DFT results

According to DFT (r2SCAN), Zr₃NiIrPdAl₃ (No. 174) has a modulus of rigidity of 68.5 GPa, a Young's modulus of 179 GPa, a lateral contraction ratio ν of 0.31, a theoretical density of 7.74 g/cm^3, a bulk modulus of elasticity of 155 GPa and a universal elastic anisotropy (A_U) of 0.90.
At the DFT (r2SCAN) level, HfAu5 (C2/m) shows a modulus of rigidity of 31.1 GPa, a Young's modulus of 87.3 GPa, a lateral contraction ratio ν of 0.40, a theoretical density of 17.8 g/cm^3, a bulk modulus of elasticity of 145 GPa and a universal elastic anisotropy (A_U) of 2.2.
According to DFT (r2SCAN), GaRhF₆ (No. 148) has a modulus of rigidity of 43.2 GPa, a Young's modulus of 102 GPa, a lateral contraction ratio ν of 0.18, a theoretical density of 5.13 g/cm^3, a bulk modulus of elasticity of 50.0 GPa and a universal elastic anisotropy (A_U) of 3.0.
At the DFT (r2SCAN) level, Ga3PSe3 (Pmn21) shows a modulus of rigidity of 28.7 GPa, a Young's modulus of 71.0 GPa, a lateral contraction ratio ν of 0.24, a theoretical density of 4.77 g/cm^3, a bulk modulus of elasticity of 44.9 GPa and a universal elastic anisotropy (A_U) of 1.0.